According to GGA-PBE, a freestanding sheet of MnPS3 [C2/m, monoclinic] (1 layer) (remark: not the ground state) has a total magnetic moment per atom of 1.00 μ_B/atom.